Computed values

Crystal	Functional	Remark	Result
non-crystalline SnSbSe (atomic ratio Sn:Sb:Se = 15:33:52)	r2SCAN+rVV10	a learned potential made the glass; this method failed its lab check; its conductivities tend to be low	AF thermal conductivity at 100 K 0.175 W m-1 K-1; AF thermal conductivity at 150 K 0.187 W m-1 K-1; AF thermal conductivity at 200 K 0.191 W m-1 K-1; AF thermal conductivity at 250 K 0.194 W m-1 K-1; AF thermal conductivity at 400 K 0.196 W m-1 K-1; AF thermal conductivity at 500 K 0.197 W m-1 K-1
melt-quenched amorphous (TiO2)0.571(SiO2)0.33(La2O3)0.099	r2SCAN+rVV10	a learned potential made the glass; this method failed its lab check; its conductivities tend to be low	AF thermal conductivity at 600 K 1.05 W m-1 K-1